DFT results

formula & space group & functional & calculated band gap [eV] \\
\hline
PbHgSSe & P3m1 & DFT-LDA & 0.32 \\